Computed values

With rev-vdW-DF2, we obtain for the reaction Ru(CH3NC(CH3)NCH2)* → Ru* + CH3NC(CH3)NCH2* on Al/Ru-terminated RuAl(110) (remark: the saddle has no imaginary mode on a rigid slab) a d<sub>TS</sub>(Ru-N), breaking bond of 2.65 Å, a net Bader charge of the adsorbate at the transition state of -1.50 e and an E<sub>ZPE</sub>(TS) − E<sub>ZPE</sub>(IS) of 0.04 eV.